{"compound": "reaction Ir(cod)(Cp)* → Ir(cyclo[CCHCHCHCH])(cod)* + H* on Ir(111) precovered with 5.6 CO per nm²", "system": "1.61 nm² cell, cod: 1,5-cyclooctadiene", "method": "optB88-vdW//rev-vdW-DF2", "remark": "the same calculation in rev-vdW-DF2 missed its lab check on clean surfaces' barriers; the barrier may be too low, as DFT didn't follow the whole path", "activation barrier from the adsorbed reactant [eV]": 0.02, "energy of the transition state less that on the clean surface, both relative to the gas [eV]": -0.02}
{"compound": "F-43m AlAs host with carbon incorporated at 3.12% of the aluminum lattice positions (6.8×10²⁰ cm⁻³)", "system": "periodic dopants in the neutral charge state, lattice vectors of the r2SCAN-relaxed undoped host, spin-orbit effects omitted", "method": "TASK on r2SCAN geometries", "remark": "not checked against measurements; one dopant per cell can't show mixed charge states", "number of free carriers per dopant in the host's bands": 0.00}
{"compound": "oxygen vacancy with incorporated sulfur near the interface between amorphous HfO2 and the amorphous InGaZnO4 beneath it", "system": "z = 5.7 Å into amorphous HfO2, with z = 0 at interface 1", "method": "HISS", "remark": "one site in one model; a metastable level in HSE06; the defect moves or rebonds away from this site; includes a wider rearrangement of the stack; the same calculation in HSE06 missed its lab check", "transition level above valence band of amorphous InGaZnO4 (+1/0) [eV]": 3.00}
{"compound": "free-standing Hf0.5Zr0.5O2 slab (parent phase: tetragonal P42/nmc, orientation: (001), cation layers: 6)", "system": "1 HF adsorbed on each side of the slab per 26 Å² cell, Hf and Zr on alternating planes, indexed to a 3.6 × 3.6 × 5.2 Å bulk cell", "method": "r2SCAN+rVV10", "remark": "not checked against measurements; the film left that phase as it relaxed, and what it became depends on the search; sensitive to the arrangement of H", "spacing between cation layers 1 and 2 (counted from the face with the higher vacuum level) [Å]": 2.665, "spacing between cation layers 2 and 3 (counted from the face with the higher vacuum level) [Å]": 2.675, "spacing between cation layers 3 and 4 (counted from the face with the higher vacuum level) [Å]": 2.662, "spacing between cation layers 4 and 5 (counted from the face with the higher vacuum level) [Å]": 2.675, "spacing between cation layers 5 and 6 (counted from the face with the higher vacuum level) [Å]": 2.654}
{"compound": "fluorinated anatase TiO2(001), with 4.7 terminal F per nm²", "system": "recoil ejection of Ti from the surface, kick along the outward normal to the Ti atom, which has 5 Ti-O bonds to the surface and lies 1.67 Å below the highest atom, 1.28 nm² cell at 0 K, one trajectory after a recoil of 15.93 eV, the departing fragment being the kicked atoms with any ligands that hung on them, less any that have broken away", "method": "r2SCAN molecular dynamics", "force pulling the departing fragment back (at 88.8 fs) [eV/Å]": -0.51, "force pulling the departing fragment back (at 121.8 fs) [eV/Å]": -2.02, "force pulling the departing fragment back (at 151.75 fs) [eV/Å]": -5.27}
{"compound": "4H-SiC", "system": "Mg on the Si site, 4H polytype, charge +1, C3v symmetry, atom: the defect's Mg, with 4 C as neighbours", "method": "r2SCAN meta-GGA", "on-site force constant (stiffest axis, with all other atoms held) [eV/Å²]": 10.7, "on-site force constant (middle axis, with all other atoms held) [eV/Å²]": 10.4, "on-site force constant (softest axis, with all other atoms held) [eV/Å²]": 8.20}
{"compound": "the product complex of the gas-phase ligand exchange RhHCl2 + BH3 → RhH2Cl + BH2Cl", "system": "triplet", "method": "r2SCAN-D4//ωB97X-D3(BJ)", "remark": "not checked against measurements", "enthalpy at 298 K relative to the separated reactants [kJ/mol]": -141.4}
{"compound": "decomposition of *RhCl(CO)2 to *RhCl(CO) and *CO on C2H5-modified Rh(111) (C2H5 coverage 5.0 nm⁻²)", "system": "1.01 nm² of surface per periodic cell", "method": "harmonic transition-state theory on r2SCAN+rVV10//rev-vdW-DF2", "remark": "the same calculation in rev-vdW-DF2 missed its lab check on clean surfaces' barriers; the saddle has no imaginary mode on a rigid slab; the slab's lower magnetic state isn't used; may be too fast, as any rise to the separated fragments isn't counted", "log10 of the reaction probability per collision from the gas (300 °C, if the layer doesn't block it)": 0.0}
{"compound": "a-HfO2/ML-WSe2", "system": "W atom (bonded to 1 F at 2.22 Å and 5 Se at 2.49 to 2.53 Å; bonded to the added F; 3.1 Å into the monolayer WSe2 from the other interface) at a Se vacancy with added 2 F (charge 0; 1.3 Å into the monolayer WSe2 from the interface) in a stack", "method": "HSE06 ΔSCF on HSE06+D3(BJ) geometries", "remark": "atoms' shifts narrowly missed their lab check; one small model of the interface", "core-level W 4f binding-energy shift (relative to the same atom without the defect) [eV]": 0.51}
{"compound": "amorphous multicomponent oxide with In, Ga and Zn cations in a mole ratio of 1:4:1", "system": "In atom (bonded to 6 O at 2.07 to 2.48 Å), pristine structure from quench run 4", "method": "r2SCAN with semicore states", "remark": "such values missed their lab check, which had only other elements; a learned potential made the glass", "quadrupole coupling C_Q of ¹¹⁵In [MHz]": 191}
{"compound": "B3 AlP", "system": "Sr on the Al site", "method": "r2SCAN meta-GGA", "unpaired electrons (charge +1)": 0.0, "unpaired electrons (charge 0)": 1, "unpaired electrons (charge -1)": 0.0}
{"compound": "reaction Pt(CH3)3(Cp)* + H* → Pt(CH3)3* + CpH* on Si-terminated PtSi(011) (axes b < a < c) precovered with 2.5 H per nm²", "system": "1.58 nm² of surface per periodic cell", "method": "harmonic transition-state theory on r2SCAN+rVV10//rev-vdW-DF2", "remark": "the same calculation in rev-vdW-DF2 missed its lab check on clean surfaces' barriers; the path may rise further; only an estimate, as no saddle converged; may be too fast, as any rise to the separated fragments isn't counted", "log10 of the forward rate constant in s⁻¹ (200 °C, per site at unit coverages)": -0.8, "log10 of the forward rate constant in s⁻¹ (300 °C, per site at unit coverages)": 1.5, "log10 of the forward rate constant in s⁻¹ (400 °C, per site at unit coverages)": 3.1}
{"compound": "hexagonal La2O3 with a bare (0001) surface", "system": "surface O atom (bonded to 4 La; 0.9 Å below the adsorbate-free surface's top heavy atom) beside reacted SiCl4 (split into Cl3Si (on La and O) and Cl (on La)), at a coverage of 0.83/nm²", "method": "r2SCAN on r2SCAN+rVV10 geometries", "remark": "other products may be lower", "Bader charge of O (ground state) [e]": -1.36}
{"compound": "ZrSiO4", "space_group": "I41/amd", "system": "N on O's site, net spin 1 μB at charge +2 and 0 μB at charge +1, in a metastable form at charge +2", "method": "HSE06 hybrid DFT", "remark": "one charge is never the lowest (negative U); the same atoms are lower as another defect; such barriers missed their lab check, and real ones can be far lower", "classical capture barrier from the configuration-coordinate curves (hole capture at charge +1) [eV]": 0.02, "Marcus capture barrier (hole capture at charge +1) [eV]": 0.03}
{"compound": "Ti6 cluster adsorbed on monolayer MoS2", "system": "lowest-lying isomer found, unreacted with the support", "method": "GGA-PBEsol", "remark": "the same calculation in r2SCAN+rVV10 missed its lab check; the intact adatom is only metastable; rests on an intact structure that is metastable against reacting with the surface", "binding energy per atom against isolated adatoms (positive if bound) [eV]": 1.36, "energy to detach one atom as an isolated adatom [eV]": 1.38}
{"compound": "SiO2 on (1-100) 4H-SiC", "system": "O vacancy (charge +2; 5.4 Å into the amorphous SiO2 from the interface; nearest its centre are Si at 2.0 Å, O at 2.0 Å and O at 2.4 Å) in a stack", "method": "PBEsol on HSE06 geometries", "remark": "atoms' shifts narrowly missed their lab check; one small model of the interface", "initial-state O 1s binding-energy shift caused by the defect (one atom 2.7 Å from the defect's centre, the highest in value of 3 sorts there) [eV]": 2.43, "initial-state O 1s binding-energy shift caused by the defect (one atom 2.9 Å from the defect's centre) [eV]": 2.40, "initial-state Si 2p binding-energy shift caused by the defect (mean over 2 atoms 3.0 Å from the defect's centre) [eV]": 1.57, "initial-state O 1s binding-energy shift caused by the defect (one atom 3.0 Å from the defect's centre) [eV]": 1.54, "initial-state O 1s binding-energy shift caused by the defect (one atom 3.1 Å from the defect's centre) [eV]": 1.23, "initial-state O 1s binding-energy shift caused by the defect (one atom 3.2 Å from the defect's centre) [eV]": 1.22}
{"compound": "Ta2C", "space_group": "P-3m1", "system": "Y migration by the vacancy mechanism, on Ta's site, paired with a vacancy of Ta, rich limits set by the pure elements or spontaneous vacancies, ignoring other compounds", "method": "optB86b-vdW on r2SCAN geometries", "remark": "the same calculation in r2SCAN missed its lab check; diffusion in real samples may be far faster", "activation energy of diffusion with equilibrium vacancies (Ta-rich) [eV]": 8.38, "activation energy of diffusion with equilibrium vacancies (C-rich) [eV]": 7.38}
{"compound": "sapphire (Al2O3)", "system": "N on the O site neighboring F on the O site, charge +1, spin 1/2, about C1 symmetry, nucleus: F with 3 Al at 1.89 to 2.16 Å, part of the defect, 2.66 Å from the atom with the most spin", "method": "HSE06 hybrid DFT", "remark": "in a test radical the isotropic part was over 25% off the all-electron value", "isotropic ¹⁹F hyperfine coupling a [MHz]": -12.3, "axial ¹⁹F hyperfine coupling b (A∥ = a + 2b) [MHz]": 2.90}
{"compound": "AlInP2", "space_group": "P-4m2", "system": "B on the P site", "method": "r2SCAN meta-GGA", "remark": "this charge state isn't settled", "distance from the B atom to its nearest neighbour, Al (charge 0) [Å]": 2.14, "displacement of the B atom from the lattice site (charge 0) [Å]": 0.21}
{"compound": "reaction of GeCl3OH with H2O to form GeCl2(OH)2 and HCl in the gas phase", "method": "ωB97X-D3(BJ)", "activation entropy at 298 K and 1 bar (from separated reactants, singlet path) [J/(mol K)]": -166.2, "zero-point contribution to the activation enthalpy (from separated reactants, singlet path) [kJ/mol]": 6.0}
{"compound": "the first transition state in the aqueous cleavage of the Si-Si bond of SiHF2-SiH3 (a cluster model of silicon) by HF2⁻ with NH4⁺", "system": "3 further explicit waters, etchant at 1 mol/L, its parts already together, associative path; at this point: Si-F forms", "method": "ωB97M-V/SMD//B3LYP-D4", "Si-Si Wiberg bond order (bond to the leaving group)": 0.95, "intrinsic atomic orbital charge on the central Si [e]": 1.32, "intrinsic atomic orbital charge on the leaving Si [e]": 0.33, "Si-F Wiberg bond order (forming bond)": 0.18}
{"compound": "GeSe in the amorphous state", "system": "reaction Ge-Ge + H2 → Ge-H + H-Ge of one molecule with one Ge-Ge bond, at one 2.5 Å bond picked for a low product, with the attacked Ge bonded to 3 Se and 1 Ge, and the leaving Ge to 4 Ge at angles of 82°, 107° and 112° to the bond", "method": "r2SCAN+rVV10", "remark": "this method missed its lab check on reaction energies; a learned potential made the glass", "reaction energy (from the free gas and the empty glass, negative if favourable) [eV]": 0.21}
{"compound": "perovskite SrTiO3 with 4 Sr replaced by Na and 4 Ti by Nb in a supercell of 8 formula units", "system": "single quasirandom supercell with P1 symmetry at zero stress, pseudocubic axes a, b, c from shortest to longest", "method": "PBEsol on r2SCAN+rVV10 geometries", "remark": "not checked against measurements", "mean Born effective charge of Ti along a [e]": 7.05, "mean Born effective charge of Ti along b [e]": 6.73, "mean Born effective charge of Ti along c [e]": 6.10, "mean Born effective charge of Nb along a [e]": 8.21, "mean Born effective charge of Nb along b [e]": 7.96, "mean Born effective charge of Nb along c [e]": 7.43}
{"compound": "reaction Ni(dmap)2* → Ni(CH3N(CH3)CH2C(CH3)O)(dmap)* + H* on Al/Ni-terminated NiAl(110) precovered with 21.9 Ni per nm²", "system": "1.64 nm² cell, dmap: 1-dimethylamino-2-propoxide", "method": "optB88-vdW//rev-vdW-DF2", "remark": "the same calculation in rev-vdW-DF2 missed its lab check on clean surfaces' barriers; the clean surface was searched harder than the layer; it binds differently on the clean surface", "energy of the transition state less that on the clean surface, both relative to the gas [eV]": -1.21}